First-principles data

compound, symmetry, case, functional, remark, solution energy (without zero-point energy) [eV]
Ta2AlC, "P63/mmc, #194", "B at a vacancy trap on the C sublattice, B coordinated by 6 Ta, vacancy formation energy included, referenced to α-rhombohedral B and elemental C", RPBE on rescaled r²SCAN geometries, not checked against measurements, 0.14